Mg-Sn-Ni compound MgSnNi2 (space group Fm-3m, No. 225) | r2SCAN | mass per unit volume: 7.582 g/cm³ | mean nearest-neighbor separation: 2.646 angstrom | cell length a: 6.110 angstrom | average Sn-site bond length (8 nearest neighbors): 2.646 angstrom; vs experiment: a = 6.05 Å
rubidium cesium calcium hydride RbCsCaH4 (space group I4mm, No. 107) | r2SCAN | mass per unit volume: 2.785 g/cm³ | mean nearest-neighbor separation: 2.505 angstrom | cell length a: 4.539 angstrom | lattice constant c: 15.20 angstrom | average Cs-site bond length (9 nearest neighbors): 3.208 angstrom
Pt-Au compound Pt2Au (space group Immm, No. 71) | r2SCAN | mass per unit volume: 20.33 g/cm³ | mean nearest-neighbor separation: 2.797 angstrom | cell length a: 2.797 angstrom | unit-cell parameter b: 4.018 angstrom | lattice constant c: 8.535 angstrom | average Pt-site bond length (12 nearest neighbors): 2.826 angstrom
Cd-La-Au-Ga compound CdLaAuGa (space group F-43m, No. 216) | r2SCAN | mass per unit volume: 9.445 g/cm³ | mean nearest-neighbor separation: 3.092 angstrom | cell length a: 7.142 angstrom | average Cd-site bond length (8 nearest neighbors): 3.092 angstrom
CsRbPbBrI3 (space group Imm2) | r2SCAN | mass per unit volume: 4.167 g/cm³ | mean nearest-neighbor separation: 3.274 angstrom | cell length a: 5.911 angstrom | unit-cell parameter b: 6.251 angstrom | lattice constant c: 19.12 angstrom | average distance between Cs and its 9 nearest neighbours: 4.150 angstrom
Sc2Te2O6ClF (space group Pm, No. 6) | r2SCAN | mass per unit volume: 3.917 g/cm³ | mean nearest-neighbor separation: 1.943 angstrom | cell length a: 4.975 angstrom | unit-cell parameter b: 6.650 angstrom | lattice constant c: 6.407 angstrom | lattice parameter β (conventional cell): 97.71 deg
Y-Ti-In-Ga compound YTiInGa (space group F-43m, No. 216) | r2SCAN (remark: not the ground state) | mass per unit volume: 6.225 g/cm³ | mean nearest-neighbor separation: 3.031 angstrom | cell length a: 6.999 angstrom | average Ti-site bond length (8 nearest neighbors): 3.031 angstrom
hcp In (space group P63/mmc) | PBEsol | mass per unit volume: 7.399 g/cm³ | mean nearest-neighbor separation: 3.272 angstrom | min. NN distance for In: 3.272 angstrom; vs experiment: In (face-centered tetragonal, I4/mmm): density = 7280 kg/m³ (293 K)
cadmium mercury telluride CdHgTe2 (space group P-4m2, No. 115), 1 + 1 superlattice | r2SCAN | mass per unit volume: 6.669 g/cm³ | mean nearest-neighbor separation: 2.840 angstrom | cell length a: 4.648 angstrom | lattice constant c: 6.548 angstrom | average distance between Cd and its 4 nearest neighbours: 2.838 angstrom | average distance between Hg and its 4 nearest neighbours: 2.847 angstrom
ZrTi2GeO8 (space group Pmmm, No. 47) | r2SCAN | mass per unit volume: 4.957 g/cm³ | mean nearest-neighbor separation: 1.949 angstrom | cell length a: 3.014 angstrom | unit-cell parameter b: 6.563 angstrom | lattice constant c: 6.564 angstrom | average distance between Zr and its 6 nearest neighbours: 2.045 angstrom
Cd2Hg5Te7 (space group R3m) | r2SCAN | mass per unit volume: 7.097 g/cm³ | mean nearest-neighbor separation: 2.843 angstrom | cell length a: 4.649 angstrom | lattice constant c: 79.53 angstrom | average Hg-site bond length (4 nearest neighbors): 2.846 angstrom
lanthanum yttrium indium sulfide LaY3In4S12 (space group Pm, No. 6) | r2SCAN | mass per unit volume: 4.617 g/cm³ | mean nearest-neighbor separation: 2.612 angstrom | cell length a: 6.526 angstrom | unit-cell parameter b: 9.642 angstrom | lattice constant c: 7.142 angstrom | lattice parameter β (conventional cell): 90.19 deg
In3ScO6 (space group R-3) | r2SCAN | mass per unit volume: 6.280 g/cm³ | mean nearest-neighbor separation: 2.107 angstrom | cell length a: 9.105 angstrom | lattice constant c: 10.73 angstrom | average In-site bond length (6 nearest neighbors): 2.202 angstrom
Hf-Ti-Mn-Co compound HfTiMnCo (space group P4mm, No. 99) | r2SCAN | mass per unit volume: 9.984 g/cm³ | mean nearest-neighbor separation: 2.609 angstrom | cell length a: 3.053 angstrom | lattice constant c: 6.069 angstrom | average Co-site bond length (14 nearest neighbors): 2.825 angstrom
Ga2SeS (space group P2/m) | HSE06 | mass per unit volume: 4.161 g/cm³ | mean nearest-neighbor separation: 2.366 angstrom | cell length a: 5.761 angstrom | unit-cell parameter b: 3.762 angstrom | lattice constant c: 9.226 angstrom | lattice parameter β (conventional cell): 91.42 deg
V-Re compound V3Re (space group Fm-3m, No. 225) | r2SCAN | mass per unit volume: 10.47 g/cm³ | mean nearest-neighbor separation: 2.595 angstrom | cell length a: 5.992 angstrom | average Re-site bond length (8 nearest neighbors): 2.595 angstrom